PBEsol run on Ta5VPt2 (P-4m2), AFM stacking of FM (100) layers finished: theoretical band gap = 0.0 eV